{"formula": "Tl4PbO3", "sg": "Cm", "xc": "rev-vdW-DF2", "volumetric mass density [g cm⁻³]": 9.98, "decomposition energy ΔEd (compound minus competing phases) [meV/atom]": 39}
{"formula": "Mo4Al3Ge5", "sg": "P1", "xc": "revTPSS", "volumetric mass density [g cm⁻³]": 7.75, "density of states at the Fermi energy [per eV per atom]": 0.59}
{"formula": "Mg4Ti2Ta3N9", "sg": "C2/m", "xc": "r2SCAN meta-GGA", "volumetric mass density [g cm⁻³]": 7.84, "decomposition energy ΔEd (compound minus competing phases) [meV/atom]": 61, "E_coh per atom [eV per atom]": 6.04, "density of states at the Fermi energy [per eV per atom]": 0.28}
{"formula": "Pt3Cu2ZnH2", "sg": "P-3m1", "xc": "r2SCAN meta-GGA", "volumetric mass density [g cm⁻³]": 14.45, "decomposition energy ΔEd (compound minus competing phases) [meV/atom]": 206, "E_coh per atom [eV per atom]": 3.91, "density of states at the Fermi energy [per eV per atom]": 0.33}
{"formula": "GaGe2As", "sg": "R3m", "xc": "r2SCAN meta-GGA", "volumetric mass density [g cm⁻³]": 5.26, "decomposition energy ΔEd (compound minus competing phases) [meV/atom]": 38, "E_coh per atom [eV per atom]": 3.56}
{"formula": "ZrTaCN", "sg": "P4/nmm", "xc": "r2SCAN meta-GGA", "volumetric mass density [g cm⁻³]": 10.66, "E_coh per atom [eV per atom]": 7.77, "density of states at the Fermi energy [per eV per atom]": 0.347}
{"formula": "BaCa4Ge2N6", "sg": "C2/m", "xc": "r2SCAN meta-GGA", "volumetric mass density [g cm⁻³]": 4.22, "decomposition energy ΔEd (compound minus competing phases) [meV/atom]": -6, "E_coh per atom [eV per atom]": 4.51}
{"formula": "Sc3Ge2SbTe8", "sg": "Cm", "xc": "r2SCAN+rVV10", "volumetric mass density [g cm⁻³]": 5.67, "decomposition energy ΔEd (compound minus competing phases) [meV/atom]": 72, "E_coh per atom [eV per atom]": 3.84}
{"formula": "AgBiTi2O6", "sg": "Pmc21", "xc": "optB86b-vdW", "volumetric mass density [g cm⁻³]": 7.20, "decomposition energy ΔEd (compound minus competing phases) [meV/atom]": 17}
{"formula": "Ba2PdO2F2", "sg": "I4/mmm", "xc": "r2SCAN meta-GGA", "volumetric mass density [g cm⁻³]": 6.18, "decomposition energy ΔEd (compound minus competing phases) [meV/atom]": 66, "E_coh per atom [eV per atom]": 5.00, "density of states at the Fermi energy [per eV per atom]": 0.36}
{"formula": "Y3Cu8MgO16", "sg": "P1", "xc": "r2SCAN+U", "volumetric mass density [g cm⁻³]": 5.91, "decomposition energy ΔEd (compound minus competing phases) [meV/atom]": 30}
{"formula": "AlTi14NbN16Br15Cl", "sg": "P4mm", "xc": "r2SCAN+rVV10", "volumetric mass density [g cm⁻³]": 3.74, "E_coh per atom [eV per atom]": 5.28}
{"formula": "chalcopyrite MgSiN2", "sg": "I-42d", "measured": "MgSiN2 (Pna21): density 3.12 g/cm³ (X-ray density, X-ray powder diffraction)", "xc": "r2SCAN+rVV10", "volumetric mass density [g cm⁻³]": 3.18, "decomposition energy ΔEd (compound minus competing phases) [meV/atom]": 32, "E_coh per atom [eV per atom]": 5.45}
{"formula": "ScCuSn", "sg": "F-43m", "xc": "HSE06 hybrid DFT", "volumetric mass density [g cm⁻³]": 6.30}
{"formula": "TlCdAsSe3", "sg": "Pmn21", "xc": "r2SCAN+rVV10", "volumetric mass density [g cm⁻³]": 5.85, "decomposition energy ΔEd (compound minus competing phases) [meV/atom]": 31, "E_coh per atom [eV per atom]": 2.88}
{"formula": "W5B4C3", "sg": "P-6m2", "xc": "r2SCAN meta-GGA", "volumetric mass density [g cm⁻³]": 13.86, "decomposition energy ΔEd (compound minus competing phases) [meV/atom]": 11, "E_coh per atom [eV per atom]": 7.56, "density of states at the Fermi energy [per eV per atom]": 0.10}
{"formula": "Dy2IrAg", "sg": "P21/m", "case": "spin-restricted", "xc": "r2SCAN meta-GGA", "volumetric mass density [g cm⁻³]": 11.56, "density of states at the Fermi energy [per eV per atom]": 0.697}
{"formula": "Mn2TiO6", "sg": "P1", "xc": "r2SCAN+U", "volumetric mass density [g cm⁻³]": 4.59}
{"formula": "Sc4InSe6", "sg": "Cmcm", "xc": "r2SCAN meta-GGA", "volumetric mass density [g cm⁻³]": 4.94, "decomposition energy ΔEd (compound minus competing phases) [meV/atom]": 114, "E_coh per atom [eV per atom]": 4.74, "density of states at the Fermi energy [per eV per atom]": 0.28}
{"formula": "NaLi2In3Se3S3", "sg": "P31m", "xc": "r2SCAN+rVV10", "volumetric mass density [g cm⁻³]": 4.73, "decomposition energy ΔEd (compound minus competing phases) [meV/atom]": 52, "E_coh per atom [eV per atom]": 3.49}
{"formula": "Y2SnTe7", "sg": "Cmmm", "xc": "optB86b-vdW", "volumetric mass density [g cm⁻³]": 6.42, "density of states at the Fermi energy [per eV per atom]": 0.327}
{"formula": "MgCoO2", "sg": "P3m1", "xc": "r2SCAN meta-GGA", "volumetric mass density [g cm⁻³]": 4.33, "decomposition energy ΔEd (compound minus competing phases) [meV/atom]": 109, "E_coh per atom [eV per atom]": 5.00}
{"formula": "FeAl3N4", "sg": "P63mc", "xc": "r2SCAN meta-GGA", "volumetric mass density [g cm⁻³]": 3.73, "decomposition energy ΔEd (compound minus competing phases) [meV/atom]": 74, "E_coh per atom [eV per atom]": 5.51}
{"formula": "Bi4Ti3O12", "sg": "R-3", "measured": "Bi4Ti3O12 (orthorhombic, Aea2): density 7.85 g/cm³", "xc": "r2SCAN+U", "volumetric mass density [g cm⁻³]": 8.46, "decomposition energy ΔEd (compound minus competing phases) [meV/atom]": 64}